Computed values

## GeSi5N8 in Pm
HSE results
computed widest gap near the Fermi level: 5.638 eV
computed gap between filled and empty levels: 5.638 eV

## IrNiSi₂ in Pmn2₁, #31
GGA-PBE results
density of states within about 0.4 eV of the Fermi level: 0.222 states/eV per atom

## NbNO in I41md, (100) surface, 3.9 Å film
HSE06@PBE results
ionization energy: 7.5 eV

## BN in P-6m2, neutral B vacancy (site 1 of 2), 48-atom cell, B-rich
rSCAN results
remark: doubtful: it includes the strain energy of another functional's geometry
defect formation energy: 10.4 eV